First-principles data

## KNiVF5 [C2/m]
r2SCAN+rVV10 results
bipolar energy splitting: 0.00 eV

## BaSnS2 [P2_1/c]
r2SCAN+rVV10 results
theoretical minimum vertical gap between the valence and conduction bands: 2.17 eV
lab value: band gap 2.4 eV (monoclinic)

## ordered AcMg0.5Zn1.5Ge2 [P-4m2]
r2SCAN+rVV10 results
formation energy: -0.53 eV atom⁻¹

## Cs2InCrCl6 [Cmmm]
r2SCAN+U results
max. atomic moment: 3.42 Bohr magnetons
magnetic polarization J: 0.00 T
magnetic energy difference ΔE = E_other − E_FM (lowest-energy other order): -11 meV per magnetic atom